Compound, System, Method, Remark, Onset of the O K-edge absorption (where the cross-section reaches 0.25 Mb) [eV], Centroid of the O K-edge absorption (over 528 to 548 eV) [eV], Peak energy of the O K-edge absorption (1st of 2 peaks) [eV], Peak energy of the O K-edge absorption (2nd of 2 peaks) [eV]
low-density a-InGaZnO₄ model with ρ = 5.24 g·cm⁻³, "O atom (neighbours Ga at 1.81 Å (which has 4 O), Zn at 1.89 Å (3 O), In at 2.08 Å (5 O)), defect-free, quenched sample 4, 1 eV broadening, energy scale calibrated to ZnO's measured peak", r2SCAN with a full core hole, such values missed their lab check; a learned potential made the glass, 532.58, 538.25, 533.9, 537.2